GGA-PBEsol run on Rh4NiSi2 (R-3m), (0001)-oriented surface, slab thickness = 13.1 Å finished: electronic DOS in a window of about ±0.2 eV centered on the Fermi energy = 0.916 states/eV per atom, spin polarization near the Fermi level = -18.37 %, highest spin magnetic moment among all atomic sites = 0.365 Bohr magnetons
HSE03+SOC run on Ag3SeF2 (Immm), (010)-oriented surface, slab thickness = 10.3 Å (remark: doubtful: it includes the strain energy of another functional's geometry) finished: E_surf = 0.2 J/m²
OFR2 run on La2NiN2 (I4/mmm), O substituting for N, 1 in 10 (remark: doubtful: it includes the strain energy of another functional's geometry) finished: ΔE_sub = -2.9 eV
HSE03+SOC run on AuCuSeS3 (P21/m), (001)-oriented surface, slab thickness = 22.9 Å finished: calculated bandgap energy = 1.1 eV
HISS+SOC run on AgBiSF2 (Cmcm), (100)-oriented surface, slab thickness = 3.8 Å finished: EA = 3.2 eV
HSE06+D3 run on AlGaS2F2 (Pm) (remark: doubtful) finished: directionally averaged hole effective mass (harmonic mean) = 1.991 m0
r2SCAN+SOC run on CaTi2Ga4 (I4/mmm) finished: electronic DOS in a window of about ±0.2 eV centered on the Fermi energy = 0.781 states/eV per atom
HSE06 hybrid DFT run on CsAuF6 (cesium hexafluoroaurate) (R-3m), (11-20)-oriented surface, slab thickness = 8.1 Å finished: nearest-neighbor distance averaged over all atoms = 2.051 angstrom, geometric slab thickness excluding atomic radii = 6.801 angstrom, shortest interatomic distance = 1.886 angstrom
HSE06 hybrid DFT run on AgHg2AlS4 (I-42m), (100) surface, 14.4 Å film finished: calculated direct band gap = 2.110 eV
BEEF-vdW run on Cd3SnSe4 (P4/mmm), Sn_Cd[0] defect (site 2 of 2), 32 atoms/cell finished: electronic DOS in a window of about ±0.4 eV centered on the Fermi energy = 0.176 states/eV per atom
HSE06 hybrid DFT run on Cs2SnSb2 (C2/c), V_Sb[0] defect, 30 atoms/cell finished: mean outward NN displacement Δr around the defect = -0.137 angstrom, maximum host-atom displacement = 0.357 angstrom
DFT-LDA run on FeCoNi3 (R3m), (11-20)-oriented surface, slab thickness = 6.1 Å finished: magnetic moment per atom = 1.3 Bohr magnetons per atom
GGA-PBEsol run on D019 Ti3In (P63/mmc), Pb substituting for Ti, 1 in 18 (remark: doubtful: the average over energy may be far from the value at the Fermi level itself, and can even change the other way) finished: electronic DOS in a window of about ±0.4 eV centered on the Fermi energy = 1.226 states/eV per atom
GGA-PBEsol run on Ag2HgSe2 (P-1), Au_Ag defect, 1/14 substitution finished: ΔE_sub = 0.0 eV
r2SCAN meta-GGA run on Mn5FeNi4 (P4/m), Fe_Mn[0] defect (8-fold site), 30 atoms/cell (remark: doubtful: the cells may differ in a second way, such as a distortion that only some of them made, so their differences needn't come from the stated change) finished: electronic DOS in a window of about ±0.4 eV centered on the Fermi energy = 0.484 states/eV per atom, spin polarization near the Fermi level = -34.07 %
r2SCAN meta-GGA run on Ba2Cu2SSe2 (C2/m), Pb_Cu defect, 1/8 substitution finished: ΔE_sub = 1.0 eV
r2SCAN meta-GGA run on Ga6P5As (P2) finished: lattice parameter a = 5.484 angstrom, b = 5.485 angstrom, lattice parameter c = 8.667 angstrom
HSE06 hybrid DFT run on Y5ScCu4 (P4/mmm), (110)-oriented surface, slab thickness = 7.3 Å (remark: doubtful: it includes the strain energy of another functional's geometry) finished: E_surf = 1.1 J/m²
PBEsol+DMFT run on Cu2C3S3 (P-1), Rh_S defect (site 1 of 3), 1/12 substitution finished: largest local d moment surviving at long times in the paramagnet = 0.168 Bohr magnetons, instantaneous d-shell moment (maximum over sites) = 1.162 Bohr magnetons
GGA-PBEsol run on Hf4CrN3 (P63/mmc), C_N defect (site 2 of 2), x_C = 16.7% finished: lattice parameter a = 3.163 angstrom, lattice parameter c = 24.36 angstrom, average distance from the dopant site to its 6 nearest neighbors = 2.255 angstrom, per-atom volume change ΔV/V0 = 0.622 %
GGA-PBEsol run on CuBiS2 (R-3m), (11-20)-oriented surface, slab thickness = 4.2 Å finished: EA = 3.2 eV
rVV10 run on ZrMo2Se4Te2 (Cm), atomically thin sheet, 1L finished: electronic DOS in a window of about ±0.2 eV centered on the Fermi energy = 0.519 states/eV per atom
BEEF-vdW run on K3LiIrO4 (C2/c), V_K[0] defect (4-fold site), 36 atoms/cell finished: net spin magnetisation per cell = 11 Bohr magnetons, highest spin magnetic moment among all atomic sites = 1.538 Bohr magnetons
r2SCAN meta-GGA run on TaIr, (101) slab, approximately 11 Å thick, {210} in cubic notation, with cobalt replacing the outermost iridium finished: calculated bandgap energy = 0.0 eV
DFT-LDA run on Al4AsSb3 (I-42m), V_Sb[0] defect (site 3 of 3), 32 atoms/cell (remark: doubtful) finished: net spin magnetisation per cell = 0.266 Bohr magnetons, highest spin magnetic moment among all atomic sites = 0.069 Bohr magnetons
HISS run on Cu2ZnSnS4 (CZTS) (Pmn21), Te_S defect (site 1 of 3), 1/16 substitution (remark: doubtful) finished: calculated largest eigenvalue gap in the neighborhood of the Fermi level = 1.502 eV
DFT-LDA run on NiAu2In (I4/mmm) (remark: doubtful: it includes the strain energy of another functional's geometry) finished: formation energy per atom = 0.0 eV/atom
SevenNet-0 (machine-learned potential) run on Sc8As3PSe4 (R-3m) finished: incompressibility = 76 GPa
HSE06 hybrid DFT run on Ga2AlPAs2 (Cm), Se substituting for As, 1 in 10 (remark: doubtful: it includes the strain energy of another functional's geometry) finished: ΔE_sub = 0.9 eV
rev-vdW-DF2 run on ZrSnPtSe3Te3 (Cm) (remark: doubtful: it includes the strain energy of another functional's geometry) finished: formation energy per atom = -0.5 eV/atom
r2SCAN meta-GGA run on MgZnSnO4 (Imma) finished: mean atomic volume = 12 Å³ per atom
mBEEF run on ZrTi2Al5 (C2/m), neutral Zr vacancy, 32-atom cell, from the pure elements (remark: doubtful: it includes the strain energy of another functional's geometry) finished: ΔEf = 3.0 eV